DFT results

Ti-for-Si substitution at the (113) twin boundary of C54-TiSi2, 1.4 solute atoms per square nanometre, a-axis shortest, c-axis longest | RPBE (remark: not checked against measurements) | E_seg at the most stable site vs. the same site type in bulk TiSi2 (negative if bound): -1.69 eV